First-principles data

orthorhombic Se4SnZr (space group Cmc21), isolated sheet, 3-layer stack
functional: r²SCAN+D3(BJ)
energy of cleavage: 0.38 J/m2

rhombohedral Te8Ti3Zr (space group R-3m), isolated sheet, 3-layer stack
functional: DFT (LDA)
energy of cleavage: 0.22 J/m2

triclinic Sb2SeTe2 (space group P-1), isolated sheet, 2-layer stack
functional: MACE-MPA-0+D3(BJ) (machine-learned potential)
remark: doubtful
energy of cleavage: 0.47 J/m2

rhombohedral HfS3Se3Sn2 (space group R3), isolated sheet, 3-layer stack
functional: HSE06+D3
energy of cleavage: 0.22 J/m2

hexagonal nickel dioxide (space group P63mc), isolated sheet, 3-layer stack
functional: r²SCAN+rVV10
energy of cleavage: 0.41 J/m2

tetragonal Nb3Se2 (space group I4/mmm), isolated sheet, 2-layer stack
functional: r²SCAN+D3(BJ)
energy of cleavage: 0.65 J/m2

monoclinic BiBr6Rh (space group C2), isolated sheet, 2-layer stack
functional: DFT (LDA)
energy of cleavage: 0.18 J/m2

AuInTe2 (space group Pccm), sheet, 4 layers
functional: HSE06+D3
energy of cleavage: 0.26 J/m2